First-principles data

triclinic C8H6N2O2Te4 (space group P-1), under 8 GPa pressure by r2SCAN+D3(BJ) => a 3.605 Å, cell parameter along the b axis 6.433 Å, cell parameter along the c axis 11.10 Å, mass per unit volume 4.574 g/cc, ⟨dNN⟩ 1.367 Å, shortest H–X distance (X in the first shell) 1.084 Å
cubic RaSrCaFeO6 (space group F-43m) by DFT-r2SCAN => average DOS within approximately ±0.2 eV of the Fermi level 0.413 states/eV per atom, spin polarization near the Fermi level -99.94 %, largest atomic spin magnetic moment 2.385 Bohr magnetons
hexagonal CaCdPH (space group P6_3mc), +2% (0001) biaxial strain by DFT-r2SCAN => effective mass of electrons 0.48 m₀
NaClF (space group I4/mmm), +1.6% biaxial strain in the (110) plane, other dimensions held by DFT-PBEsol => effective mass of electrons 0.91 m₀
rhombohedral SrBiFeTiO6 (space group R3) by DFT-PBEsol (remark: not the ground state) => bulk modulus B0 123 GPa
trigonal MgCd2Zn3S6 (space group P3m1), +2% (11-20) biaxial strain by GW (G₀W₀@PBE) => theoretical Eg^dir 2.282 eV
tetragonal HfPd2In (space group P4/mmm), +0.8% (001) biaxial strain by DFT (LDA) => average DOS within approximately ±0.2 eV of the Fermi level 0.526 states/eV per atom, average Fermi velocity 3.888 10⁵ m/s, strain energy 1.373 meV atom⁻¹, average in-plane stress (tensile positive) 1.579 GPa
trigonal HfMo3W2N6 (space group P3m1), lattice parameters set to HfMo3Cr2N6 values by optB88-vdW => average DOS within approximately ±0.4 eV of the Fermi level 0.360 states/eV per atom
B2 NiTi, under 8 GPa pressure by DFT-PBEsol => average DOS within approximately ±0.2 eV of the Fermi level 1.309 states/eV per atom, average Fermi velocity 3.605 10⁵ m/s
hexagonal Mg4IrPtAl2 (space group P-6m2), under 6 GPa pressure by DFT (LDA) => average DOS within approximately ±0.2 eV of the Fermi level 0.438 states/eV per atom
tetragonal ordered BaMg0.75Zn0.25 (space group P4/mmm), +2.4% (001) biaxial strain, out-of-plane dimension fixed by PET-MAD-S 1.6 (machine-learned potential) => strain energy 5.629 meV atom⁻¹, average in-plane stress (tensile positive) 0.907 GPa
trigonal Be3Zn3S4Te2 (space group P3m1), +1.5% (0001) biaxial strain by DFT-PBEsol => strain energy 3.994 meV atom⁻¹, average in-plane stress (tensile positive) 2.260 GPa
trigonal Pb3Nb2SnO9 (space group P-3m1) by GAM => cell volume per atom 14.1 Å³ per atom
cubic Fe7InN2 (space group Fm-3m) by DFT-PBEsol (remark: without LO-TO splitting) => top zone-centre optical mode 665 cm-1
MgAl2O4 spinel (space group Fd-3m), -0.5% (110) biaxial strain by DFT-HSE06 => mass per unit volume 3.609 g/cc, ⟨dNN⟩ 1.913 Å, shortest Al–X distance (X in the first shell) 1.909 Å, longest Al–X distance (X = first-shell neighbor) 1.915 Å, lattice strain Δd/d0 of the (110) planes 0.312 % [experiment: unstrained MgAl2O4 (spinel, Fd-3m): density = 3.55 g/cm³]
LaLuCu2O5 (space group Cm) by DFT-r2SCAN => theoretical bandgap 0.00 eV
orthorhombic AuTaS3 (space group Cmcm), under 4 GPa pressure by DFT-r2SCAN => average DOS within approximately ±0.2 eV of the Fermi level 0.035 states/eV per atom
C2Br3N (space group P21/c), at 1.5 GPa by r2SCAN+D3(BJ)-ATM => effective mass of electrons 2.09 m₀
hexagonal VCu3 (space group P6_3/mmc) by DFT-PBEsol => cell volume per atom 12.1 Å³ per atom
PtCuPTe2 (space group Cmc21) by WC => average DOS within approximately ±0.2 eV of the Fermi level 0.250 states/eV per atom
triclinic MnPd4Ni (space group P-1) by HSE12s => net magnetization 0.17 Bohr magnetons per atom
K4Na2PBi (space group P-6m2) by DFT-HSE06 => theoretical Eg^dir 0.466 eV, directional harmonic mean hole mass ⟨1/mh*⟩⁻¹ 0.362 m₀
cubic CuSbF6 (space group Fm-3m) by SCAN (remark: doubtful: it includes the strain energy of another functional's geometry) => formation energy per atom -2.13 eV/atom
cubic Ta7Ir (space group Im-3m) by DFT-HSE06 => cell volume per atom 17.3 Å³ per atom